First-principles data

Ag3Zn2F8 (C2/m) was studied in GGA-PBEsol, where its incompressibility equals 28 GPa.
Within GGA-PBEsol, InFeHf2 (P4/mmm, tetragonal) is found to have an incompressibility of 127 GPa.
Fe3Al2B2 (Cmmm) was studied in r²SCAN, where its incompressibility equals 172 GPa.
Within GGA-PBEsol, VTi2CN2 (I4/mmm, tetragonal) is found to have an incompressibility of 303 GPa.
Within r²SCAN, BeLi2GeSe4 (I-4, tetragonal) is found to have an incompressibility of 42 GPa.
Ni4RuSi10 (R-3m, rhombohedral) was studied in HSE, where its incompressibility equals 167 GPa.
Sn5Te7 (P-3m1, trigonal) was studied in DFT-LDA, where its incompressibility equals 44 GPa.
Within PET-OMAD-S (machine-learned potential), Al4Cu (R-3m, rhombohedral) is found to have an incompressibility of 80 GPa.
CrAsSe (P2_13, cubic) was studied in MACE-MPA-0 (machine-learned potential), where its incompressibility equals 62 GPa.
CdZn2SSe2 (Cm) was studied in HSE, where its incompressibility equals 61 GPa.
Within EAM (force field), Mo2WPt6CuNi2 (Cmmm) is found to have an incompressibility of 192 GPa.
Within PET-OMat-S (machine-learned potential), Al2Ga4PSb3As2 (P1, triclinic) is found to have an incompressibility of 53 GPa.
Within MACE-MPA-0 (machine-learned potential), MoW5Fe2S8 (P1) is found to have an incompressibility of 95 GPa.
Within GGA-PBEsol, NiRb2Cl5 (I4mm, tetragonal) is found to have an incompressibility of 14 GPa.
Ga6VTi5 (Immm, orthorhombic) was studied in PET-OMat-S (machine-learned potential), where its incompressibility equals 118 GPa.
Within MACE-MPA-0+D3(BJ) (machine-learned potential), Ag2SeS3Ta2O14 (Pm) is found to have an incompressibility of 34 GPa.
PbSn3MgSe5 (Cm, monoclinic) was studied in SevenNet-l3i5 (machine-learned potential), where its incompressibility equals 44 GPa.
Within EAM (force field), Ti3Zr5Ni8 (I4/mmm, tetragonal) is found to have an incompressibility of 133 GPa.
Pt3SeTe5 (P31m, trigonal) was studied in GGA-PBEsol, where its incompressibility equals 64 GPa.
Within PET-OMat-S (machine-learned potential), Sc2SSe2 (Immm, orthorhombic) is found to have an incompressibility of 54 GPa.
CuTiZr2 (P4/mmm, tetragonal) was studied in PET-MAD-S 1.6 (machine-learned potential), where its incompressibility equals 100 GPa.
Within HSE06+D3, GaAlAu2S4 (I222, orthorhombic) is found to have an incompressibility of 24 GPa.
Mg4IrPdGe2 (P-6m2) was studied in HSE, where its incompressibility equals 98 GPa.
Within GGA-PBEsol, VAuAg2S4 (I-42m, tetragonal) is found to have an incompressibility of 76 GPa.
Within GGA-PBEsol, Ti2Mo2Rh (I4/mmm) is found to have an incompressibility of 218 GPa.
Within EAM (force field), Ag4Pd4Pt (I4/mmm, tetragonal) is found to have an incompressibility of 149 GPa.
Within HSE, Cu3Ti2Ta2 (P3m1, trigonal) is found to have an incompressibility of 159 GPa.
Fe4CoPt3 (I4/mmm) was studied in GGA-PBEsol, where its incompressibility equals 223 GPa.
Within GGA-PBEsol, CoAgK2H6 (P-3m1, trigonal) is found to have an incompressibility of 26 GPa.
Within MACE-MPA-0 (machine-learned potential), Ir5Nb4 (I4/mmm, tetragonal) is found to have an incompressibility of 272 GPa.
W2Mo3Al2 (R-3m, rhombohedral) was studied in EAM (force field), where its incompressibility equals 188 GPa.
Within MACE-MPA-0 (machine-learned potential), Zn2CdMg2S5 (I-4m2, tetragonal) is found to have an incompressibility of 60 GPa.